| Compound | System | Method | Remark | Quadrupole coupling C_Q of ¹⁷O [MHz] |
|---|---|---|---|---|
| amorphous InGaZnO4 | O atom (bonded to 2 In, 1 Ga and 1 Zn; 3.91 Å from the defect) at an O vacancy holding one H (charge +1; as H on metal; the missing O was bonded to 1 In, 1 Ga and 1 Zn; nearest metals In at 1.9 Å, Ga at 2.3 Å, Zn at 2.4 Å, In at 2.8 Å and In at 3.4 Å) | LAK on r2SCAN geometries | such values missed their lab check; a learned potential made the glass | 2.53 |